orthorhombic W₅Au in Cmmm, No. 65 by EAM (force field) => K0 267 GPa
AlAs in P42/mnm by GGA-PBEsol => K0 66 GPa; vs measured: AlAs (F-43m): bulk modulus = 78.1 GPa
Ag2HgPbS2Se2 in Fmm2 by PET-OMat-S (machine-learned potential) => K0 44 GPa
ZnHfN2 in I-42d by PET-MAD-S 1.6 (machine-learned potential) => K0 148 GPa
rhombohedral CoPt₂NiSi₂ in R3m, No. 160 by HSE => K0 210 GPa
cubic TiCo₄Ga in F4̄3m, No. 216 by SevenNet-0 (machine-learned potential) => K0 163 GPa
hexagonal NiCo₂Sn₂ in P6̄m2, No. 187 by GGA-PBEsol (remark: not the ground state) => K0 151 GPa
hexagonal Ti₂Ga in P6₃/mmc, No. 194 by r²SCAN => K0 130 GPa